DFT results

1. wolframite-type nickel(II) molybdate, point defect Bi(Mo), 1 out of 8: optB86b-vdW+U (remark: not the ground state) cell spin magnetic moment 15 Bohr magnetons, maximum atom-resolved spin moment 1.746 Bohr magnetons
2. mercury monoxide [P3_221, No. 154], point defect Au(Hg), 1 out of 12: r²SCAN+D3(BJ)-ATM cell spin magnetic moment 1 Bohr magnetons, maximum atom-resolved spin moment 0.318 Bohr magnetons
3. GeGa4Se7 [Pc, No. 7], point defect As(Se) (site 2 of 7), 1 out of 28: LDA cell spin magnetic moment 1 Bohr magnetons, maximum atom-resolved spin moment 0.541 Bohr magnetons
4. MgCdZnSe3 [P3m1], Ga substituting for Zn (site 2 of 2), 1 in 6: HSE (remark: doubtful) cell spin magnetic moment 0.500 Bohr magnetons, maximum atom-resolved spin moment 0.153 Bohr magnetons
5. magnesium cadmium selenide (Mg2CdSe3) [Cc, No. 9], point defect As(Se) (site 3 of 3), dopant: As, 16.7%: r²SCAN (remark: doubtful: the moment doesn't fit the electron count, so bands are partly filled on this k-mesh) cell spin magnetic moment 0.527 Bohr magnetons, maximum atom-resolved spin moment 0.214 Bohr magnetons
6. hexagonal Ni3In, point defect Ta(In), 1 out of 6: r²SCAN (remark: doubtful) cell spin magnetic moment 1.869 Bohr magnetons
7. sodium bismuth hafnium oxide (NaBiHf2O6) [R3, No. 146], point defect P(O) (2-fold site), 1 out of 18: HSE cell spin magnetic moment 1 Bohr magnetons
8. rhombohedral lithium metaniobate [R3c, No. 161], point defect Lu(Nb), 1 out of 8: Hartree-Fock cell spin magnetic moment 2 Bohr magnetons, maximum atom-resolved spin moment 0.885 Bohr magnetons
9. barium uranium nickel oxide (Ba2UNiO6) [Fm-3m, No. 225], neutral point defect Li(i), calculated in a cell of 40 atoms: PBEsol+SOC (remark: doubtful: the moment doesn't fit the electron count, so bands are partly filled on this k-mesh) cell spin magnetic moment 8.774 Bohr magnetons, maximum atom-resolved spin moment 1.453 Bohr magnetons, maximum absolute local orbital moment 0.286 Bohr magnetons
10. Tl3OAt [P63/mmc], neutral At interstitial, 30-atom cell: r²SCAN+D3(BJ)-ATM cell spin magnetic moment 1 Bohr magnetons, maximum atom-resolved spin moment 0.306 Bohr magnetons
11. FeRh2Co intermetallic [I-4m2, No. 119], neutral point defect v(Co), calculated in a cell of 32 atoms: optPBE-vdW (remark: doubtful) cell spin magnetic moment 30.16 Bohr magnetons
12. 2H-molybdenum(IV) selenide, substitutional vanadium on the molybdenum site, dopant: V, 25%: r²SCAN+rVV10 cell spin magnetic moment 0.987 Bohr magnetons, maximum atom-resolved spin moment 1.099 Bohr magnetons